DFT results

Crystal; Case; Theory; Remark; Result
tricarbonyl(2,3-dimethylbutadiene)ruthenium adsorbed on α-cristobalite SiO2(101) with 2.4 OSiMe3 and 2.4 OH per nm²; coverage 0.61 per nm², intact; HSE06-D3//r2SCAN+rVV10; "not checked against measurements; distant slab atoms move, so it may depend on the cell's size; one of several forms of this termination"; adsorption energy (negative if bound) -0.66 eV
polar Pca2₁ ZrO2 containing Er on 18.8% of cation sites together with compensating O-site vacancies on 4.69% of O sites; stress-free, one quasi-random Zr26Er6O61 cell; r2SCAN+rVV10; "the polar phase is strongly distorted; a more distorted form of the stress-free polar phase is lower; linear only in small fields"; "average low-frequency dielectric constant at constant strain 29.8; static relative permittivity εr along the long axis a at constant strain 22.5; low-frequency dielectric constant along [010], clamped cell 26.5; εcc(0) at fixed strain, c being the polar axis 40.3"
gas-phase reaction GaEtCl2 → GaHCl2 + C2H4; -; PBE0-D3(BJ); the same calculation in ωB97M-V missed its lab check; "enthalpy of activation at 298 K (one step) 194.1 kJ mol⁻¹; ΔS^‡ for one step at 298 K, 1 bar -19 J/(mol K)"
Cl–Rb pair (neutral atoms, isolated); lowest electronic state found, classical scattering by the repulsive part of the potential, Rb striking Cl at rest, by laboratory energy; scalar-relativistic r2SCAN; not checked against measurements; "Sn(E = 341 eV) 598 eV Å²; Sn(E = 1023 eV) 1040 eV Å²; Sn(E = 3411 eV) 1640 eV Å²; Sn(E = 10233 eV) 2340 eV Å²"